compound, symmetry, system, method, remark, defect formation energy [eV]
ordered Sn0.25Si0.75C, P3m1, "neutral carbon-site vacancy (V_C) (site 2 of 4), 32-atom cell, chemical potentials of the pure elements", PBE+D3(BJ), doubtful: it includes the strain energy of another functional's geometry, 0.01
Pd2Si, P31m, "neutral silicon-site vacancy (V_Si) (site 2 of 2), Si-rich limit, 27-atom supercell", GGA-PBEsol, doubtful, 2.99
MgZnO2, R3m, "neutral O vacancy (next to 3 Mg and 1 Zn), 28-atom cell, from the pure elements", PBE+D3(BJ), doubtful: it includes the strain energy of another functional's geometry, 5.43
PbZrS2F2, -, "neutral Pb-on-Zr antisite in a sheet, 24-atom cell, from the pure elements", MACE-MPA-0 (machine-learned potential), -, 2.90
SnC, P63mc, "neutral tin antisite on the carbon site (Sn_C) (site 1 of 3), Sn-rich limit, 36-atom supercell", PBE+D3(BJ), doubtful: it includes the strain energy of another functional's geometry, 4.50
ordered GaP0.5Sb0.5, P-4m2, "neutral gallium antisite on the antimony site (Ga_Sb), +1% biaxial (001) strain, 32-atom supercell, elemental reference states", GGA-PBEsol, -, 1.15
ordered Mo0.25W0.75Te2, Pm, "neutral tungsten-site vacancy (V_W) (site 1 of 3), 24-atom cell, chemical potentials of the pure elements", PBE+D3(BJ), -, 1.78
BaS2, C2/c, "neutral sulfur-site vacancy (V_S), S-rich limit, 24-atom supercell", r2SCAN+rVV10, -, 1.10
ZrTi2N3, P-3m1, "neutral Ti vacancy, 24-atom cell, from the pure elements", GGA-PBEsol, -, 4.13
NbWSSe3, P3m1, "neutral sulfur self-interstitial (S_i), 24-atom cell, chemical potentials of the pure elements", PET-OMAD-S (machine-learned potential), doubtful: it includes the strain energy of another functional's geometry, 2.24
ordered PbSe0.5Te0.5, P1, "neutral tellurium antisite on the lead site (Te_Pb) (site 5 of 6), 24-atom cell, chemical potentials of the pure elements", GGA-PBEsol, -, 1.74
ZrSSe, P-6m2, "neutral sulfur-site vacancy (V_S), 24-atom cell, chemical potentials of the pure elements", PBE+D3(BJ), -, 2.04
La2Ni2In, P4/mbm, "neutral Ni vacancy, 30-atom cell, from the pure elements", r²SCAN, -, 0.23
Ge3SSeTe, P3m1, "neutral sulfur-site vacancy (V_S), 24-atom cell, chemical potentials of the pure elements", PET-OMAD-S (machine-learned potential), -, 2.05
YCu2, Imma, "neutral yttrium-site vacancy (V_Y), Y-rich limit, 24-atom supercell", LDA, doubtful: it includes the strain energy of another functional's geometry, 3.85
Ta4GeC3, P-43m, "neutral Ge vacancy, 64-atom cell, from the pure elements", r²SCAN, -, 1.92
Fe3Co2Ni, P4/mmm, "neutral cobalt antisite on the nickel site (Co_Ni), 24-atom cell, chemical potentials of the pure elements", r²SCAN, doubtful: it includes the strain energy of another functional's geometry, -0.47
Ni3In2S2, R-3m, "neutral In vacancy (8-fold site), 28-atom cell, from the pure elements", r²SCAN, doubtful: it includes the strain energy of another functional's geometry, 1.53
Ge4S2SeTe, -, "neutral germanium antisite on the selenium site (Ge_Se) in a sheet, 32-atom cell, chemical potentials of the pure elements", WC, doubtful: it includes the strain energy of another functional's geometry, 1.81
GaAl2P2As, P3m1, "neutral copper interstitial (Cu_i), 24-atom cell, chemical potentials of the pure elements", LDA, doubtful: it includes the strain energy of another functional's geometry, 1.57
ordered GaTe0.5Se0.5, -, "neutral gallium-site vacancy (V_Ga) (next to 1 Ga and 3 Se) in a sheet, 64-atom cell, chemical potentials of the pure elements", MACE-MPA-0+D3(BJ) (machine-learned potential), -, 1.73
Sn2GeSi3N8, Pm, "neutral nitrogen-site vacancy (V_N) (site 8 of 8), 28-atom cell, chemical potentials of the pure elements", rSCAN, doubtful: it includes the strain energy of another functional's geometry, 5.44
Ga3Al3N5P, P3m1, "neutral gallium-site vacancy (V_Ga) (site 1 of 3), 36-atom cell, chemical potentials of the pure elements", PET-OMAD-S (machine-learned potential), -, 4.66
In2GaN3, P3m1, "neutral gallium-site vacancy (V_Ga) (site 1 of 2), 36-atom cell, chemical potentials of the pure elements", SevenNet-0+D3(BJ) (machine-learned potential), -, 6.67